Calculated properties

formula; space group; system; method; remark; result
Ru2Co3Ni2; Cm; neutral Co-on-Ni antisite (next to 6 Co, 2 Ni and 4 Ru), 28-atom cell; HSE06 hybrid DFT; doubtful: the cells may be in different spin or electronic states, so their differences needn't come from the stated change; "density of states within about 0.4 eV of the Fermi energy 0.390 states/eV per atom; spin polarisation in the vicinity of the Fermi level -23.08 %; total spin magnetic moment of the cell 43.19 μB; maximum spin magnetic moment on a single atom 2.239 μB"
Ag2Pd3Sn; C2/m; -; DFT (PBEsol); -; density of states within about 0.2 eV of the Fermi energy 0.310 states/eV per atom
ScMo2Al4; I4/mmm; -; WC; -; theoretical VBM–CBM gap 0.00 eV
MgPdGa; I4mm; -; MACE-MPA-0 (machine-learned potential); -; "elastic constant C44 54.72 GPa; VRH Poisson's ratio 0.338"
Ir3PtGe4; Pm; Al_Ge (next to 4 Ir and 2 Pt), 1 in 16; r2SCAN meta-GGA; -; density of states within about 0.4 eV of the Fermi energy 0.369 states/eV per atom
Ti3ZnO; Cmcm; -; r2SCAN meta-GGA; -; "cell parameter a 3.077 angstrom; b 10.46 angstrom; lattice parameter c 8.323 angstrom"
VCo3Ni4; I4/mmm; (100) surface, 5.2 Å film; r2SCAN meta-GGA; doubtful; WF 4.62 eV
Zr2Ti3C5; Immm; -; SOGGA; -; density of states within about 0.2 eV of the Fermi energy 0.156 states/eV per atom